Calculated properties

According to r²SCAN, an O atom (bonded to 1 Ga and 2 Zn; 3.11 Å from the defect) at interstitial H (charge -1; as a hydroxyl; nearest metals Ga at 2.3 Å, Ga at 2.4 Å, Ga at 2.6 Å, Ga at 2.7 Å and Zn at 3.1 Å) in amorphous Ga-Zn-O with Ga:Zn = 5:1 (remark: not checked against measurements; a learned potential made the glass; metals trap two of the electrons; without the cell's charged background, about 0.2 eV higher per unit of positive charge; with the core hole its sign may differ) has an O 1s BE shift (initial state only) vs. mean O BE of the defect-free film of -0.18 eV and an initial-state chemical shift of the O 1s XPS binding energy from the same atom's defect-free value of 0.05 eV.
According to HSE, Ga substituting for Hf near the a-HfO2/a-InGaZn4O7 interface (1.2 Å deep in the a-HfO2 layer measured from interface 2, bonded to 6 O) (remark: one site in one model; involves a charge at which the stack's own anions bond to each other; not converged with the cell's size; this method missed its lab check; includes rebonding) has a ΔQ = (Σ m_i ΔR_i²)^½ between charge states +1 and -1 of 16.5 amu^½ Å.
According to DD-PBE0 on HSE06 geometries, a substitutional palladium impurity at the gallium site (PdGa) in zinc-blende GaAs (charge -1, spin 1, about C3v symmetry, nucleus: As with 4 Ga at 2.44 to 2.45 Å, 6.25 Å from the atom with the most spin, mean of 3 alike) (remark: the ground state is unsure; sensitive to the k-mesh) has an integrated spin magnetization in the atom's Voronoi volume of 0.015 electrons.
At the RPBE on r²SCAN geometries level, the recoil ejection of H from the surface of amorphous HfO2 with 6.7 OH per nm² (kick along the outward normal to the H atom, which has 1 H-O bond to the surface and is outermost, 1.19 nm² cell at 0 K) (remark: not checked against measurements; a learned potential made the glass) shows a single-point removal energy of neutral H with no geometry optimization of 4.97 eV.
At the GGA-PBEsol level, Y-substituted wurtzite Al0.67Sc0.33N (16.7% cation-site substitution) (Al24Sc16Y8N48 SQS (one configuration), (0001) film strained biaxially by -3%, homogeneous +P to -P or reverse switching through the layered hexagonal structure) (remark: the same calculation in r2SCAN+rVV10 missed its lab check; real films switch at far lower fields) shows an intrinsic switching field from the maximum slope of the energy path, forward of 42.4 MV/cm and an E_c (intrinsic, max. path slope, backward) of 42.3 MV/cm.
According to DFT-LDA, the layered Ruddlesden-Popper perovskite Ca4Hf3O10 (film orientation: (001), biaxial strain: +2%, SG: P21/c, axes: ideal RP cell, a ≤ b, T: 0 K, single domain, constant strain) (remark: not checked against measurements; the Ruddlesden-Popper cell can't hold tilts that may lower it) has a smallest eigenvalue of the static dielectric tensor of 20.1, a principal static dielectric constant ε_2 (ε_1 ≤ ε_2 ≤ ε_3) of 27.7 and a maximum principal static relative permittivity of 28.7.
At the rev-vdW-DF2 level, an ordered monolayer of the phosphonic acid C12H27O3P (R-PO(OH)2 → RPO3H* + ½ H2, R = dodecyl) on bare WC(0001), ending in W (4.55 molecules per nm², 1 per cell) (remark: not checked against measurements) shows a reaction energy per molecule relative to the uncoated surface and gas-phase molecules (negative = favorable) of -3.86 eV, a grafting energy per unit area from the vapour onto the ungrafted surface (negative = favourable) of -17.6 eV/nm² and a bare-substrate work function of 5.15 eV.
According to HSE06 on r²SCAN geometries, an In atom (bonded to 5 O at 2.08 to 2.20 Å) in amorphous In-Zn oxide (In:Zn = 1:1) (defect-free, quenched sample 7) (remark: such values missed their lab check, which had only other elements; a learned potential made the glass) has a C_Q(¹¹⁵In) of 308 MHz.
At the transition-state theory on RPBE//r²SCAN+rVV10 level, the reaction SiHCl3(g) → SiHCl2* + Cl* (dissociative adsorption; SiHCl2 goes to the Ge atom and Cl to the Ga atom) at the two atoms of one dimer (bare Ge and bare Ga) on Ge(001)-(2×1) with all other surface sites capped by H (periodic surface cell, 2.56 nm²) (remark: r2SCAN+rVV10 missed its lab check on barriers) shows a log₁₀ of the rate of crossing the barrier from the gas, per free site, in s⁻¹, at p = 1 Torr and T = 300 °C of -6.6, a log₁₀ of the rate of crossing the barrier from the gas, per free site, in s⁻¹, at p = 1 Torr and T = 400 °C of -5.4 and a log₁₀ of the rate of crossing the barrier from the gas, per free site, in s⁻¹, at p = 1 Torr and T = 500 °C of -4.5.
At the HSE06 on r²SCAN geometries level, GaAlAs2 (P-4m2) with Si on 12.5% of the Al sites (1.4×10²¹ cm⁻³) (ordered alloy, periodic array of neutral dopants, at the undoped r2SCAN lattice, no spin-orbit coupling) (remark: this method missed its lab check) shows a computed ΔE_g on doping (host-like band edges) of -0.025 eV.
According to G0W0@ωB97X-D3(BJ)//ωB97X-D3(BJ), gaseous CuCl(PMe3) (name: chloro(trimethylphosphine)copper) (remark: not checked against measurements) has a binding energy of the occupied level numbered 7 from the HOMO, degenerate sets counted once of 13.0 eV, a binding energy of the occupied level numbered 8 from the HOMO, degenerate sets counted once of 14.8 eV, a binding energy of the occupied level numbered 9 from the HOMO, degenerate sets counted once of 15.2 eV, a binding energy of the occupied level numbered 10 from the HOMO, degenerate sets counted once of 15.9 eV, a binding energy of the occupied level numbered 11 from the HOMO, degenerate sets counted once of 16.4 eV and a binding energy of the occupied level numbered 12 from the HOMO, degenerate sets counted once of 19.0 eV.
According to r²SCAN ΔSCF on r²SCAN+rVV10 geometries, an N atom (in a molecule with no bond to the surface; bonded to 2 C and Si; accepting an H bond from O) of intact adsorbed SiH3(NEt2) on α-cristobalite SiO2(101) surface with 4.9 single silanol groups per nm² (0.61 nm⁻² coverage) (remark: its lab check passed, but had no case like this) has a N 1s binding energy (referenced to the vacuum level of the adsorbate-free surface, calibrated to one measured line) of 404.40 eV.
At the transition-state theory on PBEsol level, isolated Nb(ads) at step B (triangular microfacet) of Rh(111) (remark: the same calculation in r2SCAN+rVV10 missed its lab check on barriers; the adatom is metastable, as it's lower once it enters or rearranges the surface; the prefactor is assumed, and may be tenfold off; only a scale, as the barrier is under 3 kT) shows an exchange rate per path for step descent at 25 °C of 9.5e+11 s⁻¹, an exchange rate per path for step descent at 100 °C of 1.2e+12 s⁻¹, an exchange rate per path for step descent at 250 °C of 1.5e+12 s⁻¹ and an exchange rate per path for step descent at 400 °C of 1.7e+12 s⁻¹.
According to r²SCAN with a full core hole, an O atom (neighbours Zn at 2.02 Å (which has 4 O), In at 2.17 Å (5 O), In at 2.20 Å (5 O), In at 2.43 Å (6 O)) in amorphous In-Zn-O with In:Zn = 2:1 (melt-quench model no. 4, without defects, 1 eV smearing, energy calibration from the experimental ZnO peak position) (remark: such values missed their lab check; a learned potential made the glass) has a photon energy at which the O K-edge absorption cross section first reaches 0.25 Mb of 531.28 eV, a centroid energy of the O K-edge absorption spectrum between 528 and 548 eV of 538.01 eV, an O K-edge XAS peak position (1st of 3 peaks) of 532.9 eV, a hν at the 2nd of 3 O K-edge absorption maxima of 537.5 eV and an O K-edge XANES peak position (peak 3 of 3) of 545.4 eV.
According to r²SCAN, AlAs [F-43m, no. 216] ((111)[11-2] shear test under a steady hydrostatic tensile preload of 2 GPa, otherwise free to deform, stress and strain zeroed after preloading) has a volumetric strain at a shear strain of 42% of -6.2 %, a volumetric strain at a shear strain of 45.5% of -7.5 %, a volumetric strain at a shear strain of 49% of -8.8 % and a volumetric strain at a shear strain of 52.5% of -10.2 %.
According to rev-vdW-DF2//r²SCAN+rVV10, the reaction GeCl4(g) → GeCl3* + Cl* (dissociative adsorption; GeCl3 goes to the Ge atom and Cl to the Sn atom) at the two atoms of one dimer (bare Ge and bare Sn) on otherwise H-covered Ge(001)-2×1 (2.56 nm² cell) (remark: not checked against measurements) has a pre-reaction adsorption energy, negative when bound of -0.43 eV and an energy change from the separated reactants to the product, at the best site located of -2.04 eV.
According to harmonic transition-state theory on optB88-vdW//rev-vdW-DF2, the reaction Ru(C6H6)(chd)* → Ru(cyclo[CH2CHCHCHCHCH])(C6H6)* + H* on Ru(10-11) (chd: 1,3-cyclohexadiene) (remark: the same calculation in rev-vdW-DF2 missed its lab check on barriers; an adsorbate's ring lies on the surface, and has nearly left its metal) has a log10 of the reverse rate constant in s⁻¹ at 300 °C, per site at unit coverages of -24.0.
According to LAK on r²SCAN geometries, an In atom (bonded to 6 O; 3.38 Å from the defect) at an O vacancy (charge +2; the missing O was bonded to 1 In, 1 Ga and 1 Zn; nearest metals Ga at 1.9 Å, Zn at 2.1 Å, In at 3.0 Å, In at 3.1 Å and In at 3.4 Å) in amorphous In-Ga-Zn oxide (In:Ga:Zn = 1:2:1) (remark: such values missed their lab check, which had only other elements; a learned potential made the glass; the structure isn't a minimum in HSE06; includes a lasting rearrangement of the glass) has a C_Q(¹¹⁵In) of 253 MHz.
At the LAK on r²SCAN geometries level, an O atom (bonded to 2 Ga and 1 Zn; 1.90 Å from the defect) at interstitial H (charge +1; as a hydroxyl; nearest metals Zn at 2.5 Å, Ga at 2.6 Å, In at 2.6 Å, In at 2.7 Å and In at 2.7 Å) in amorphous indium gallium zinc oxide with an atomic ratio of In:Ga:Zn = 2:3:1 (remark: such values missed their lab check; a learned potential made the glass) shows a ¹⁷O quadrupole coupling C_Q (eQV_zz/h) of 5.59 MHz.
At the r²SCAN+rVV10 with HSE06 band edges level, a substitutional platinum impurity at the aluminum site (PtAl) in Al4Sb3As [P-43m, no. 215] (atomically ordered alloy) (remark: such peaks were too low in GaN) shows a luminescence peak if a centre of charge -1 captures a hole radiatively of 0.70 eV.
At the r²SCAN+rVV10 level, a near-interface Si dangling bond backed by three O, SiO2 on Si(110) (4.3 Å into the amorphous SiO2 from interface 2, total charge 0, reaction: Si-H + HF → Si-F + H2) (remark: one path at one site in one model; the reactants have a lower arrangement; not checked against measurements) shows an E(initial) w.r.t. isolated passivated site (q = 0) + gas-phase HF of -0.15 eV.
According to r²SCAN+rVV10, the band of the skeletal bend at CH bonded to two C and Pt (mixed with the skeletal bend at Pt bonded to eight C; bend of CH bonded to two C and Pt; one mode per cell) at the reacting site after the step Pt(MeCp)Me3 → C9H15Pt* + H* (Pt(MeCp)Me3 dissociates at a C-H bond of the ring's methyl) on Ir(111) with no preadsorbed species (supercell cross-section 1.0 nm²) (remark: not checked against measurements; the product may have lower forms) has a surface-normal component of the infrared intensity per cell of 0.3 km/mol.
At the r²SCAN+rVV10//rev-vdW-DF2 level, SiH2I2* → SiH2I* + I* on Ru/Si-terminated CsCl-type RuSi(110) with 12.3 O/nm² preadsorbed (cell cross-section 0.97 nm^2) (remark: the same calculation in rev-vdW-DF2 missed its lab check on clean surfaces' barriers; the layer has a lower arrangement that the search missed; the surface itself rearranges; counts from the reactant's rearranged layer; the search may have missed a lower arrangement of the layer; may include a further rebuilding of the surface; it binds differently on the clean surface; the clean surface's value is doubtful) shows a change in transition-state energy from the clean surface, with both energies relative to the gas of 2.74 eV.
At the HSE level, C on N's site next to Li on Al's site in wurtzite AlN [P63mc] (charge 0, spin 1/2, about Cs symmetry, nucleus: Al with 3 N at 1.87 to 1.89 Å and 1 C at 2.21 Å, 2.21 Å from the atom with the most spin, mean of 2 alike) (remark: this charge is never the stable one; the isotropic part lacks core polarization) shows a ²⁷Al principal hyperfine constant A_ii (smallest in magnitude) of 13.6 MHz, a ²⁷Al principal hyperfine constant A_ii (middle in magnitude) of 14.5 MHz and a ²⁷Al principal hyperfine constant A_ii (largest in magnitude) of 42.2 MHz.
At the ωB97M(2) with measured sublimation enthalpies level, the reaction MoCp2Cl2(g) + 2/3 BH3(g) → Mo(s) + 2 CpH(g) + 2/3 BCl3(g) (remark: the same calculation in ωB97M-V missed its lab check) shows a ΔH_r at 298 K of -0.32 eV.
At the harmonic transition-state theory on optB88-vdW//rev-vdW-DF2 level, the reaction Si2H6* + F* → SiH3SiH2* + HF* on Si-terminated MnP-type RhSi(011) (axes b < a < c) precovered with 10.1 F per nm² (cell cross-section 1.58 nm^2) (remark: the same calculation in rev-vdW-DF2 missed its lab check on clean surfaces' barriers; the surface itself rearranges; an adsorbed state may be short-lived; the layer has a lower arrangement that the search missed; the barrier may be too high, as the path starts above the reactants' lowest state; the layer rearranges into a lower form than its reference; may include a further rebuilding of the surface; a lower path, on which other bonds change too, may exist) shows a log10(k_f/s⁻¹) at 200 °C, per site at unit coverages of -18.2, a log10(k_f/s⁻¹) at 300 °C, per site at unit coverages of -12.7 and a log10(k_f/s⁻¹) at 400 °C, per site at unit coverages of -8.8.
According to r²SCAN, an O atom (bonded to 1 In and 2 Ga; 3.94 Å from the defect) at an O vacancy holding one H (charge +1; as H on metal; the missing O was bonded to 3 Ga; nearest metals Ga at 1.9 Å, Ga at 1.9 Å, Ga at 2.6 Å, In at 3.2 Å and Ga at 3.3 Å) in amorphous In-Ga-O with In:Ga = 1:2 (remark: such values missed their lab check; a learned potential made the glass) has a ¹⁷O quadrupole coupling C_Q (eQV_zz/h) of 5.61 MHz and an electric field gradient asymmetry parameter of 0.43.
At the r²SCAN level, interstitial B in Ta2AlC [P63/mmc] (B takes a site of C and pushes that atom out, under 1 bar each of B2H6 and H2, if no compound forms) (remark: not checked against measurements; the lowest interstitial has a host atom off its site, which may take a high barrier to reach; in the undisturbed crystal it would dissolve less, bind to vacancies more strongly and perhaps move faster) shows a log10 of the equilibrium concentration of dissolved B in atoms per host atom at 100 °C of -6.7.
At the HSE06-D3(BJ) on r²SCAN+rVV10 geometries level, one H atom on free-standing monolayer h-BN with a Stone–Wales defect (relaxed defect asymmetric between its two sides, one designated the upper) (remark: r2SCAN+rVV10 missed the one such barrier measured; the atom heals the defect; partly strain, at r2SCAN+rVV10's lattice constant) shows an energy of the membrane-crossing transition state relative to the separated atom and sheet of 0.52 eV, an energy relative to ½ H2 at the transition state for passing through of 2.78 eV and a relative energy of the penetration transition state, pristine-sheet adatom reference of 0.55 eV.
At the HSE06 ΔSCF on r²SCAN geometries level, the nearest metal to an H on metal at an O vacancy holding two H (charge 0) in amorphous indium gallium zinc oxide with an atomic ratio of In:Ga:Zn = 3:2:1 (remark: not checked against measurements; a learned potential made the glass; some sites include a lasting rearrangement of the glass) shows a ΔE_B(Ga 2p) relative to the Ga average in the defect-free film (mean of 9 sites where the atom is Ga) of -0.02 eV, a min. ΔBE(Ga 2p) (9 Ga sites, vs. mean Ga BE of the defect-free film) of -0.19 eV, an E_b(Ga 2p, highest of 9 Ga sites) − E_b(Ga 2p, defect-free film mean) of 0.25 eV and a 1σ spread of the Ga 2p core-level binding-energy shift over 9 sites where that atom is Ga of 0.14 eV.
At the r²SCAN level, Mg diffusion along the Σ17 (410)[001] symmetric tilt grain boundary in fcc Cu (remark: this method missed its lab check) shows an activation energy for migration of the Mg–vacancy pair on Cu sites along [001] of 1.27 eV and an activation energy for migration of the Mg–vacancy pair on Cu sites along [1-40] of 1.79 eV.
At the r²SCAN+rVV10//rev-vdW-DF2 level, the reaction [CH3][N]1[SiH]2[N]([CH3])[C]12[CH3]* → cyclo[C(CH3)N(CH3)SiHN(CH3)]* on Ni/Si-terminated NiSi(010) (axes b < a < c) (remark: the same calculation in rev-vdW-DF2 missed its lab check; a pose with a barely broken bond is lower; it probably has a faster way to split; an earlier saddle may be higher; further bonds break past the saddle; the top lies below the separated reactants or products) shows an intrinsic activation energy of the surface step, from the adsorbed reactant of -0.05 eV.